Computed values

Zr5CuSb3 (P63/mcm); PBEsol, Reuss's bound at 300 K; PBEsol Reuss bulk modulus KR at 300 K 124.1 GPa
Co4BeGaSi2 (P4/mmm); r2SCAN, Reuss's bound at 300 K; Reuss bulk modulus KR at 300 K (r2SCAN) 213.6 GPa